crystal & case & theory & remark & indium character of the conduction band edge [%] & exchange splitting of the conduction band minimum (minority minus majority spin) [eV] \\
\hline
CdTe (F-43m) with In on 6.25% of the Cd sites (9.0×10²⁰ cm⁻³) & periodic array of neutral dopants, at the undoped r2SCAN+rVV10 lattice, no spin-orbit coupling & r²SCAN & not checked against measurements; its carriers are neither clearly free nor bound & 14 & 0.112 \\